{"compound": "HfCo2Si2", "space_group": "I4/mmm", "system": "r2SCAN structure", "method": "r²SCAN with spin–orbit coupling + Boltzmann transport with a constant mean free path", "remark": "the same calculation in r2SCAN missed its lab check; a component's sign depends on the scattering that is assumed", "ordinary Hall coefficient for B ∥ a and ωcτ ≪ 1 at 295 K (RH < 0 for electrons) [×10⁻¹⁰ m³/C]": 0.430, "low-field ordinary Hall coefficient RH at 295 K for B ∥ c [×10⁻¹⁰ m³/C]": -0.069, "ordinary ⟨RH⟩ (295 K, B → 0, orientation average) [×10⁻¹⁰ m³/C]": 0.264}
{"compound": "MgHg₂", "space_group": "#139", "system": "relaxed using the r2SCAN functional", "method": "r²SCAN with spin–orbit coupling + Boltzmann transport with a constant mean free path", "remark": "the same calculation in r2SCAN missed its lab check; a component's sign depends on the scattering that is assumed", "ordinary Hall coefficient for B ∥ a and ωcτ ≪ 1 at 295 K (RH < 0 for electrons) [×10⁻¹⁰ m³/C]": 0.583, "low-field ordinary Hall coefficient RH at 295 K for B ∥ c [×10⁻¹⁰ m³/C]": -1.80, "ordinary ⟨RH⟩ (295 K, B → 0, orientation average) [×10⁻¹⁰ m³/C]": -0.211}
{"compound": "LuHCl", "space_group": "#166", "system": "relaxed using the r2SCAN functional", "method": "r²SCAN with spin–orbit coupling + Boltzmann transport with a constant relaxation time", "remark": "the same calculation in r2SCAN missed its lab check on Hall coefficients for a constant mean free path; without dispersion, so weakly bound layers or chains may lie too far apart; a component's sign depends on the scattering that is assumed; so anisotropic that a polycrystal's value can lie far from the mean; numerically unsure, as it hardly conducts in one direction", "ordinary Hall coefficient for B ∥ a and ωcτ ≪ 1 at 295 K (RH < 0 for electrons) [×10⁻¹⁰ m³/C]": -39.9, "low-field ordinary Hall coefficient RH at 295 K for B ∥ c [×10⁻¹⁰ m³/C]": 49.0, "ordinary ⟨RH⟩ (295 K, B → 0, orientation average) [×10⁻¹⁰ m³/C]": -10.2}
{"compound": "ReAl₁₂", "space_group": "#204", "system": "relaxed using the r2SCAN functional", "method": "HSE06 + Boltzmann transport with a constant relaxation time", "remark": "the same calculation in r2SCAN missed its lab check on Hall coefficients for a constant mean free path", "ordinary low-field Hall coefficient RH at 295 K (negative for electrons) [×10⁻¹⁰ m³/C]": 9.00}
{"compound": "MgIr₃Si₇", "space_group": "#167", "system": "relaxed using the r2SCAN functional", "method": "PBEsol + Boltzmann transport with a constant mean free path", "remark": "the same calculation in r2SCAN missed its lab check", "ordinary Hall coefficient for B ∥ a and ωcτ ≪ 1 at 295 K (RH < 0 for electrons) [×10⁻¹⁰ m³/C]": 6.58, "low-field ordinary Hall coefficient RH at 295 K for B ∥ c [×10⁻¹⁰ m³/C]": 9.21, "ordinary ⟨RH⟩ (295 K, B → 0, orientation average) [×10⁻¹⁰ m³/C]": 7.46}
{"compound": "YMgAl", "space_group": "#189", "system": "relaxed using the r2SCAN functional", "method": "PBEsol + Boltzmann transport with a constant mean free path", "remark": "the same calculation in r2SCAN missed its lab check; the mean Hall coefficient's sign depends on the scattering that is assumed; so anisotropic that a polycrystal's value can lie far from the mean", "ordinary Hall coefficient for B ∥ a and ωcτ ≪ 1 at 295 K (RH < 0 for electrons) [×10⁻¹⁰ m³/C]": -38.5, "low-field ordinary Hall coefficient RH at 295 K for B ∥ c [×10⁻¹⁰ m³/C]": -18.1, "ordinary ⟨RH⟩ (295 K, B → 0, orientation average) [×10⁻¹⁰ m³/C]": -31.7}
{"compound": "CaPtGa", "space_group": "#62", "system": "crystal structure from r2SCAN, cell edges b, a, c in order of increasing length", "method": "HSE06 + Boltzmann transport with a constant relaxation time", "remark": "the same calculation in r2SCAN missed its lab check on Hall coefficients for a constant mean free path; the mean Hall coefficient's sign depends on the scattering that is assumed; so anisotropic that a polycrystal's value can lie far from the mean", "ordinary Hall coefficient for B ∥ a and ωcτ ≪ 1 at 295 K (RH < 0 for electrons) [×10⁻¹⁰ m³/C]": 1.75, "ordinary low-field Hall coefficient RH for B ∥ b at 295 K (negative for electrons) [×10⁻¹⁰ m³/C]": -0.348, "low-field ordinary Hall coefficient RH at 295 K for B ∥ c [×10⁻¹⁰ m³/C]": 0.913, "ordinary ⟨RH⟩ (295 K, B → 0, orientation average) [×10⁻¹⁰ m³/C]": 0.771}
{"compound": "Pd₅AgP", "space_group": "#123", "system": "relaxed using the r2SCAN functional", "method": "HSE06 + Boltzmann transport with a constant relaxation time", "remark": "the same calculation in r2SCAN missed its lab check on Hall coefficients for a constant mean free path", "ordinary Hall coefficient for B ∥ a and ωcτ ≪ 1 at 295 K (RH < 0 for electrons) [×10⁻¹⁰ m³/C]": -1.80, "low-field ordinary Hall coefficient RH at 295 K for B ∥ c [×10⁻¹⁰ m³/C]": -1.33, "ordinary ⟨RH⟩ (295 K, B → 0, orientation average) [×10⁻¹⁰ m³/C]": -1.64}
{"compound": "BaRh₂Ge₂", "space_group": "#139", "system": "relaxed using the r2SCAN functional", "method": "PBEsol + Boltzmann transport with a constant relaxation time", "remark": "the same calculation in r2SCAN missed its lab check on Hall coefficients for a constant mean free path; the mean Hall coefficient's sign depends on the scattering that is assumed", "ordinary Hall coefficient for B ∥ a and ωcτ ≪ 1 at 295 K (RH < 0 for electrons) [×10⁻¹⁰ m³/C]": 10.4, "low-field ordinary Hall coefficient RH at 295 K for B ∥ c [×10⁻¹⁰ m³/C]": -12.2, "ordinary ⟨RH⟩ (295 K, B → 0, orientation average) [×10⁻¹⁰ m³/C]": 2.87}
{"compound": "B2 TiRh", "space_group": "Pm-3m", "system": "r2SCAN structure", "method": "HSE06 + Boltzmann transport with a constant relaxation time", "remark": "the same calculation in r2SCAN missed its lab check on Hall coefficients for a constant mean free path; the lattice has imaginary phonons at 295 K in one or more functionals", "ordinary low-field Hall coefficient RH at 295 K (negative for electrons) [×10⁻¹⁰ m³/C]": -0.406}
{"compound": "Ag₂ScAl", "space_group": "#225", "system": "relaxed using the r2SCAN functional", "method": "LAK + Boltzmann transport with a constant mean free path", "remark": "the same calculation in r2SCAN missed its lab check", "ordinary low-field Hall coefficient RH at 295 K (negative for electrons) [×10⁻¹⁰ m³/C]": 2.68}
{"compound": "KHg₂", "space_group": "#74", "system": "structure optimized with r2SCAN, axes chosen so that c > b > a", "method": "PBEsol + Boltzmann transport with a constant mean free path", "remark": "the same calculation in r2SCAN missed its lab check", "ordinary Hall coefficient for B ∥ a and ωcτ ≪ 1 at 295 K (RH < 0 for electrons) [×10⁻¹⁰ m³/C]": -2.31, "ordinary low-field Hall coefficient RH for B ∥ b at 295 K (negative for electrons) [×10⁻¹⁰ m³/C]": -3.09, "low-field ordinary Hall coefficient RH at 295 K for B ∥ c [×10⁻¹⁰ m³/C]": -1.96, "ordinary ⟨RH⟩ (295 K, B → 0, orientation average) [×10⁻¹⁰ m³/C]": -2.46}
{"compound": "YIrSn", "space_group": "#62", "system": "crystal structure from r2SCAN, cell edges b, a, c in order of increasing length", "method": "PBEsol + Boltzmann transport with a constant mean free path", "remark": "the same calculation in r2SCAN missed its lab check; a component's sign depends on the scattering that is assumed; so anisotropic that a polycrystal's value can lie far from the mean", "ordinary Hall coefficient for B ∥ a and ωcτ ≪ 1 at 295 K (RH < 0 for electrons) [×10⁻¹⁰ m³/C]": 2.55, "ordinary low-field Hall coefficient RH for B ∥ b at 295 K (negative for electrons) [×10⁻¹⁰ m³/C]": -0.921, "low-field ordinary Hall coefficient RH at 295 K for B ∥ c [×10⁻¹⁰ m³/C]": -0.042, "ordinary ⟨RH⟩ (295 K, B → 0, orientation average) [×10⁻¹⁰ m³/C]": 0.529}
{"compound": "ZrTiTe4", "space_group": "P2/m", "system": "r2SCAN structure, axes b < c < a", "method": "r²SCAN with spin–orbit coupling + Boltzmann transport with a constant mean free path", "remark": "the same calculation in r2SCAN missed its lab check; without dispersion, so weakly bound layers or chains may lie too far apart; so anisotropic that a polycrystal's value can lie far from the mean", "ordinary ⟨RH⟩ (295 K, B → 0, orientation average) [×10⁻¹⁰ m³/C]": -18.4}
{"compound": "6R-calcium digermanide", "system": "relaxed using the r2SCAN functional", "method": "r²SCAN with spin–orbit coupling + Boltzmann transport with a constant relaxation time", "remark": "the same calculation in r2SCAN missed its lab check on Hall coefficients for a constant mean free path; the mean Hall coefficient's sign depends on the scattering that is assumed", "ordinary Hall coefficient for B ∥ a and ωcτ ≪ 1 at 295 K (RH < 0 for electrons) [×10⁻¹⁰ m³/C]": 60.7, "low-field ordinary Hall coefficient RH at 295 K for B ∥ c [×10⁻¹⁰ m³/C]": 16.4, "ordinary ⟨RH⟩ (295 K, B → 0, orientation average) [×10⁻¹⁰ m³/C]": 45.9}
{"compound": "Na₂Au", "space_group": "#140", "system": "relaxed using the r2SCAN functional", "method": "PBEsol + Boltzmann transport with a constant relaxation time", "remark": "the same calculation in r2SCAN missed its lab check on Hall coefficients for a constant mean free path; a component's sign depends on the scattering that is assumed; so anisotropic that a polycrystal's value can lie far from the mean", "ordinary Hall coefficient for B ∥ a and ωcτ ≪ 1 at 295 K (RH < 0 for electrons) [×10⁻¹⁰ m³/C]": -1.37, "low-field ordinary Hall coefficient RH at 295 K for B ∥ c [×10⁻¹⁰ m³/C]": 1.36, "ordinary ⟨RH⟩ (295 K, B → 0, orientation average) [×10⁻¹⁰ m³/C]": -0.461}